ZnPd<sub>3</sub>La<sub>2</sub>Ge<sub>4</sub> in C222, #21 by SOGGA11 => density of states within about 0.4 eV of the Fermi energy 0.412 states/eV per atom
Zn<sub>3</sub>Mg<sub>2</sub>Se<sub>4</sub>Te(11-20) in R3m, #160, 8.2 Å film by HSEsol+SOC => EA 3.46 eV
Sr3Al2Hf3O12 in R3 by r²SCAN => unit-cell edge length a 9.169 Å, c-axis lattice parameter 10.86 Å
MoVTa<sub>4</sub> in P4/mmm, #123 by r2SCAN+SOC (remark: doubtful: it includes the strain energy of another functional's geometry) => formation energy from the elements -0.07 eV atom⁻¹
Cr<sub>2</sub>LiIO<sub>6</sub> in R3, #146 by sX-LDA => calculated energy band gap 3.11 eV
AgAuCl4, neutral Cl-on-Au antisite in a sheet, 36-atom cell, from the pure elements by HSE06 => defect formation energy 3.11 eV
Sn6Se5 in C2/m by MS0 => density of states within about 0.4 eV of the Fermi energy 0.327 states/eV per atom
Hf6ZrCN6 in R3m, neutral Hf vacancy (site 3 of 6), 42-atom cell by r²SCAN => average outward movement of the atoms coordinating the defect site 0.112 Å, displacement d<sub>max</sub> of the most displaced host atom 0.122 Å